Calculated properties

Q: What does r2SCAN+rVV10 give for monoclinic K2MgU2Se6 (C2/m, monoclinic)?
A: The calculated energy gap is 0.00 eV.

Q: What does r2SCAN+rVV10 give for monoclinic La6GeSe3S2 (C2/m, monoclinic)?
A: The magnitude of the S quadrupole coupling constant is 0.751 MHz and the frequency of the uppermost S NQR line is 0.384 MHz.

Q: What does r2SCAN give for trigonal CaLaPt2As2 (P-3m1, trigonal)?
A: The elastic stiffness constant C11 is 200 GPa, the elastic stiffness constant C12 is 120 GPa, the elastic stiffness constant C13 is 42.2 GPa, the elastic stiffness constant C33 is 116 GPa, the elastic stiffness constant C44 is 32.9 GPa and the elastic stiffness constant C14 is -6.0 GPa.

Task: estimate the r2SCAN shifted to the HSE06 gap result for monoclinic Li2B6O9F2 (Cc, monoclinic).
Answer: direct-transition absorption onset at α = 1 × 10⁴ cm⁻¹ 8.68 eV, calculated blueshift of the absorption onset from the bandgap 0.57 eV, direct-transition absorption onset at α = 10 × 10⁴ cm⁻¹ 8.86 eV, coefficient of direct absorption for 589 nm light 0.00 per μm and η_max of an ideal 0.5 μm thick solar cell (direct transitions only) 0.0 %

Task: estimate the r2SCAN result for orthorhombic SrLa3VO8 (Cmcm, orthorhombic).
Answer: distance between the nearest vanadium and oxygen atoms 1.70 Å, distance between the nearest lanthanum and oxygen atoms 2.36 Å and distance between the nearest strontium and oxygen atoms 2.37 Å

Q: What does r2SCAN shifted to the HSE06 gap give for BeCdSi2P4 (I-4)?
A: The calculated blueshift of the absorption onset from the bandgap is 0.53 eV, the direct-transition absorption onset at α = 10 × 10⁴ cm⁻¹ is 3.01 eV, the coefficient of direct absorption for 589 nm light is 0.036 per μm and the η_max of an ideal 0.5 μm thick solar cell (direct transitions only) is 11.0 %.

Q: What does HSE06 give for triclinic C5H15Cl2NPW (P-1, triclinic)?
A: The calculated Eg (direct) is 3.20 eV, the calculated band gap with SOC is 3.10 eV and the calculated SOC-corrected minimum direct gap is 3.14 eV.

Q: What does r2SCAN give for hexagonal Ta4InAlC2 (P-6m2, hexagonal)?
A: The V/N is 14.9 Å^3/atom.

Task: estimate the r2SCAN result for tetragonal La5Co2Sb (I4/mcm, tetragonal).
Answer: Sb 5s electron count per atom (filled states) 1.5, centre of gravity of the occupied Sb 5s states with respect to the Fermi energy -9.40 eV, Sb 5p electron count per atom (filled states) 3.7 and centre of gravity of the occupied Sb 5p states with respect to the Fermi energy -2.70 eV

Q: What does r2SCAN give for cubic Rh7Ga (Fm-3m, cubic)?
A: The imaginary part of the interband dielectric function at 3 eV is 13 and the imaginary part of the interband dielectric function at 5 eV is 5.1.

Task: estimate the r2SCAN+rVV10 result for Ba3PbCl8 (I4/mmm).
Answer: Vzz at the Pb nucleus 0.022 ×10²¹ V/m², electric field gradient asymmetry η at the lead nucleus 0.00, Vzz at the Cl nucleus 2.77 ×10²¹ V/m², electric field gradient asymmetry η at the chlorine nucleus 0.06, magnitude of the Cl quadrupole coupling constant 5.47 MHz and frequency of the uppermost Cl NQR line 2.74 MHz

Q: What does r2SCAN give for tetragonal Hf2RuAu3 (P4mm, tetragonal)?
A: The bare conduction-electron plasma energy Ep is 2.88 eV, the minimum unscreened plasma energy over polarizations is 2.82 eV, the lowest plasmon frequency is 12.31 eV, the solar absorptance of an opaque sample is 51 %, the VLT (10 nm film) is 22 % and the spectral width of the indefinite-permittivity range is 0.00 eV.

Q: What does r2SCAN give for rhombohedral Mg2Ni3Sn2 (R3m, rhombohedral)?
A: The ΔEf is -0.28 eV per atom.

Q: What does r2SCAN give for orthorhombic Cu2ZnGeSe2S2 (Fmm2, orthorhombic)?
A: The bulk modulus B0 is 75 GPa.

Task: estimate the r2SCAN result for tetragonal SrLaMg2Co (P4/mmm, tetragonal).
Answer: bulk modulus B0 34 GPa

Task: estimate the r2SCAN result for BaLaAu2 (P4/mmm).
Answer: Vzz at the Ba nucleus -6.81 ×10²¹ V/m², electric field gradient asymmetry η at the barium nucleus 0.00, magnitude of the Ba quadrupole coupling constant 38.8 MHz, frequency of the uppermost Ba NQR line 19.4 MHz, Vzz at the La nucleus 5.96 ×10²¹ V/m² and electric field gradient asymmetry η at the lanthanum nucleus 0.00

Q: What does r2SCAN+U give for monoclinic Y5W2O12 (C2/m, monoclinic)?
A: The elastic stiffness constant C44 is 61.2 GPa, the elastic stiffness constant C55 is 84.1 GPa, the elastic stiffness constant C66 is 62.9 GPa, the elastic stiffness constant C15 is -3.4 GPa, the elastic stiffness constant C25 is 3.9 GPa and the elastic stiffness constant C35 is -4.6 GPa.

Q: What does r2SCAN give for tetragonal Ni3Si (trinickel silicide) (I4/mmm, tetragonal)?
A: The V/N is 10.4 Å^3/atom.

Task: estimate the r2SCAN result for monoclinic LaZnGe2 (P21/m, monoclinic).
Answer: ΔEf -0.60 eV per atom

Q: What does r2SCAN+rVV10 give for triclinic C16H32CuN14O6 (P-1, triclinic)?
A: The N 2p electron count per atom (filled states) is 3.3, the centroid of the occupied N 2p PDOS (E_VBM = 0) is -5.47 eV, the H 1s electron count per atom (filled states) is 0.6 and the centroid of the occupied H 1s PDOS (E_VBM = 0) is -6.59 eV.

Q: What does HSE06 give for tetragonal Pr4SmN5 (I4, tetragonal) (remark: 4f levels left out)?
A: The calculated Eg (direct) is 0.70 eV.

Q: What does r2SCAN give for Ti4CrAl3 (P4/mmm)?
A: The mean imaginary part of the interband dielectric function from 800 to 2500 nm is 33.

Task: estimate the r2SCAN result for rhombohedral LaB2C (R-3m, rhombohedral).
Answer: intraband plasma frequency 3.57 eV, RMS Fermi velocity 4.58 ×10⁵ m/s, resistivity–mean free path product (ρλ) 18.6 ×10⁻¹⁶ Ω m², minimum plasma energy ħω_p 2.65 eV, highest plasma frequency ωp in any direction 3.96 eV and ρλ product along the best axis 15.4 ×10⁻¹⁶ Ω m²

Q: What does r2SCAN+rVV10 give for monoclinic BaSrAu (C2/m, monoclinic)?
A: The mean Bader effective charge QB of Ba is 0.98 e, the mean Bader effective charge QB of Sr is 0.83 e and the mean Bader effective charge QB of Au is -1.81 e.

Q: What does r2SCAN give for tetragonal Mg2Ir2Zn (P4/mbm, tetragonal)?
A: The imaginary part of the interband dielectric function at 0.5 eV is 4.2, the imaginary part of the interband dielectric function at 0.75 eV is 2.3, the imaginary part of the interband dielectric function at 1 eV is 5.5, the imaginary part of the interband dielectric function at 1.25 eV is 12, the imaginary part of the interband dielectric function at 1.5 eV is 23 and the imaginary part of the interband dielectric function at 2 eV is 29.

Task: estimate the r2SCAN result for cubic U3Pd3Sb4 (I-43d, cubic).
Answer: Pd local moment 0.00 μ_B and Sb local moment 0.00 μ_B

Q: What does r2SCAN give for cementite-type tricobalt carbide?
A: The Vzz at the C nucleus is 0.91 ×10²¹ V/m² and the electric field gradient asymmetry η at the carbon nucleus is 0.78.

Q: What does r2SCAN+U give for trigonal ZnMnIrO6 (P-31c, trigonal)?
A: The elastic stiffness constant C11 is 323 GPa, the elastic stiffness constant C12 is 129 GPa, the elastic stiffness constant C13 is 96.6 GPa, the elastic stiffness constant C33 is 178 GPa, the elastic stiffness constant C44 is 53.5 GPa and the elastic stiffness constant C15 is -18.0 GPa.

Q: What does r2SCAN+SOC give for rhombohedral Ba2LaTaO6 (R-3, rhombohedral)?
A: The valence-band spin splitting is 0.00 meV, the spin-splitting parameter α of the valence band is 0.00 eV Å, the conduction-electron spin splitting is 0.00 meV and the conduction band spin splitting parameter αc is 0.00 eV Å.

Task: estimate the r2SCAN shifted to the HSE06 gap result for monoclinic Ag2Mo3Te3O16 (C2, monoclinic).
Answer: refractive index nb at 589 nm 2.25, index of refraction at 63° to the a-axis for a wavelength of 589 nm 2.29 and n at 589 nm along the indicatrix axis 25° from the crystallographic c axis 2.36

Q: What does r2SCAN give for ScNiIn5 (P4/mmm)?
A: The mean Bader effective charge QB of Sc is 1.39 e, the mean Bader effective charge QB of Ni is -0.50 e and the mean Bader effective charge QB of In is -0.18 e.

Q: What does r2SCAN+rVV10 give for triclinic C12H13N3S (P-1, triclinic)?
A: The distance between the nearest carbon and hydrogen atoms is 1.08 Å, the closest N–N contact distance is 1.30 Å, the closest C–C contact distance is 1.35 Å, the distance between the nearest carbon and nitrogen atoms is 1.35 Å and the distance between the nearest carbon and sulfur atoms is 1.75 Å.